Calculated properties

| Formula | Space group | Theory | Remark | ΔE_mix vs. Pm3̄ V₆CrGa and Pm3̄ Ta₆CrGa [meV/atom] |
|---|---|---|---|---|
| intermetallic Ta₃V₃CrGa | R3 | AM05 | doubtful: it includes the strain energy of another functional's geometry | 25.60 |